According to HSE06 on r2SCAN geometries, an O atom (bonded to 2 In and 2 Ga; 2.51 Å from the defect) at an O vacancy holding two H (charge 0; as two H on metals; the missing O was bonded to 1 In and 2 Ga; nearest metals Ga at 1.9 Å, Ga at 2.0 Å, In at 2.5 Å, In at 3.1 Å and In at 3.3 Å) in amorphous In-Ga-O with In:Ga = 2:1 (remark: such values missed their lab check; a learned potential made the glass) has a C_Q(¹⁷O) of -2.41 MHz.

At the r2SCAN with semicore states level, an O atom (bonded to 3 Ga and 1 Zn at 1.86 to 2.43 Å) in amorphous Ga-Zn-O with Ga:Zn = 5:1 (defect-free, melt-quenched sample 5) (remark: such values missed their lab check; a learned potential made the glass) shows a C_Q(¹⁷O) of 2.12 MHz.

At the LAK on r2SCAN geometries level, an O atom (bonded to 2 Ga and 1 Zn at 1.84 to 2.03 Å) in amorphous Ga-Zn-O with Ga:Zn = 1:1 (defect-free, melt-quenched sample 5) (remark: such values missed their lab check; a learned potential made the glass) shows a C_Q(¹⁷O) of 4.05 MHz.

At the DFT-r2SCAN level, an O atom (bonded to 4 Zn; 3.17 Å from the defect) at interstitial H (charge -1; as H on metal; nearest metals Zn at 1.7 Å, Zn at 1.8 Å, Zn at 2.4 Å, Zn at 3.0 Å and Zn at 3.3 Å) in amorphous In-Zn oxide (In:Zn = 1:3) (remark: such values missed their lab check; a learned potential made the glass; it may ionize in a larger cell; usually not the lowest form at this charge; the sign means little, as η is near 1) shows a C_Q(¹⁷O) of -2.18 MHz and a quadrupole asymmetry parameter η of 0.91.

According to HSE06 on r2SCAN geometries, an O atom (bonded to 1 In and 2 Ga; 3.60 Å from the defect) at interstitial H (charge -1; as a hydroxyl; nearest metals Ga at 2.4 Å, Ga at 2.5 Å, In at 2.6 Å, Ga at 3.0 Å and Ga at 3.1 Å) in amorphous In-Ga-O with In:Ga = 1:5 (remark: such values missed their lab check; a learned potential made the glass; metals trap two of the electrons, and in HSE06 such forms are almost never as stable as charge +1) has a C_Q(¹⁷O) of 6.29 MHz.

At the LAK on r2SCAN geometries level, an O atom (bonded to 3 In at 2.09 to 2.12 Å) in amorphous In-Ga-Zn-O (In:Ga:Zn = 10:1:1) (defect-free, melt-quenched sample 6) (remark: such values missed their lab check; a learned potential made the glass) shows a C_Q(¹⁷O) of 4.49 MHz.

At the HSE06 on r2SCAN geometries level, an O atom (bonded to 3 In; to 4 In without the defect; 3.30 Å from the defect) at an O vacancy holding one H (charge +1; as H on metal; the missing O was bonded to 2 In, 1 Ga and 1 Zn; nearest metals Ga at 1.7 Å, In at 2.2 Å, In at 2.3 Å, Zn at 2.7 Å and Ga at 3.2 Å) in amorphous In-Ga-Zn oxide (In:Ga:Zn = 3:1:1) (remark: such values missed their lab check; a learned potential made the glass; includes a lasting rearrangement of the glass) shows a C_Q(¹⁷O) of 4.33 MHz.

According to LAK on r2SCAN geometries, an O atom (bonded to 1 In, 1 Ga and 1 Zn; 3.28 Å from the defect) at an O vacancy holding one H (charge -1; as H on metal; the missing O was bonded to 1 In, 1 Ga and 1 Zn; nearest metals Ga at 1.5 Å, In at 1.8 Å, Zn at 2.3 Å, In at 3.4 Å and Ga at 3.6 Å) in amorphous In-Ga-Zn-O (In:Ga:Zn = 1:4:1) (remark: such values missed their lab check; a learned potential made the glass; metals trap two of the electrons, and in HSE06 such forms are almost never as stable as charge +1) has a C_Q(¹⁷O) of 4.30 MHz.

At the HSE06 on r2SCAN geometries level, an O atom (bonded to 1 In and 2 Ga; 2.98 Å from the defect) at interstitial H (charge -1; as H on metal; nearest metals Ga at 1.7 Å, In at 2.1 Å, Zn at 3.5 Å, Ga at 3.6 Å and Ga at 3.8 Å) in amorphous In-Ga-Zn-O (In:Ga:Zn = 1:2:1) (remark: such values missed their lab check; a learned potential made the glass; usually not the lowest form at this charge; includes a lasting rearrangement of the glass) shows a C_Q(¹⁷O) of 6.18 MHz.

According to DFT-r2SCAN, an O atom (bonded to 2 Ga and 1 Zn; 2.77 Å from the defect) (the lower in coupling of 2 such) at an O vacancy holding two H (charge 0; as two H on metals; the missing O was bonded to 1 Ga and 3 Zn; nearest metals Zn at 1.6 Å, Ga at 2.0 Å, Zn at 2.2 Å, Zn at 2.3 Å and Ga at 3.3 Å) in amorphous Ga-Zn oxide (Ga:Zn = 1:5) (remark: such values missed their lab check; a learned potential made the glass) has a C_Q(¹⁷O) of 4.98 MHz and a quadrupole asymmetry parameter η of 0.47.

According to DFT-r2SCAN, an O atom (bonded to 4 In; 2.88 Å from the defect) at interstitial H (charge +1; as a hydroxyl; nearest metals Ga at 2.6 Å, In at 2.7 Å, In at 2.8 Å, In at 2.9 Å and Zn at 3.3 Å) in amorphous In-Ga-Zn-O (In:Ga:Zn = 5:1:6) (remark: such values missed their lab check; a learned potential made the glass) has a C_Q(¹⁷O) of 2.19 MHz and a quadrupole asymmetry parameter η of 0.79.

At the LAK on r2SCAN geometries level, an O atom (bonded to 3 In and 1 Zn; 3.37 Å from the defect) at an O vacancy holding one H (charge +1; as H on metal; the missing O was bonded to 2 In and 2 Zn; nearest metals Zn at 1.9 Å, In at 2.1 Å, Zn at 2.6 Å, In at 3.0 Å and In at 3.6 Å) in amorphous In-Zn-O with In:Zn = 1:1 (remark: such values missed their lab check; a learned potential made the glass) shows a C_Q(¹⁷O) of -2.07 MHz.